Simulation summary

unmodified ruthenium (0001), ordered monolayer of the thiol C6H5F9S (R-SH → RS* + ½ H2, R = 1H,1H,2H,2H-perfluorohexyl) by BEEF-vdW on rev-vdW-DF2 geometries (remark: this kind of calculation missed its lab check) => grafting density σ with minimum energy per molecule (σ = 2.27, 2.65 or 3.17) 2.65 molecules/nm²
unmodified rhodium (111), ordered monolayer of the phosphonic acid C6H6F9O3P (R-PO(OH)2 → RPO3H* + ½ H2, R = 1H,1H,2H,2H-perfluorohexyl) by rev-vdW-DF2 (remark: this kind of calculation missed its lab check) => grafting density σ with minimum energy per molecule (σ = 2.3, 2.68 or 3.22) 3.22 molecules/nm²
unmodified iridium (111), ordered monolayer of the phosphonic acid C6H6F9O3P (R-PO(OH)2 → RPO3H* + ½ H2, R = 1H,1H,2H,2H-perfluorohexyl) by rev-vdW-DF2 (remark: this kind of calculation missed its lab check) => grafting density σ with minimum energy per molecule (σ = 2.24, 2.62 or 3.14) 3.14 molecules/nm²
bare m-ZrO$_2$(001) surface, ordered monolayer of the thiol C18H38S (R-SH → RS* + H*, R = octadecyl, H* on a surface anion) by optB88-vdW on rev-vdW-DF2 geometries (remark: this kind of calculation missed its lab check; at one density or more, includes a rearrangement of the surface) => preferred areal density based on per-molecule energy (2.48 versus 3.73) 3.73 molecules/nm²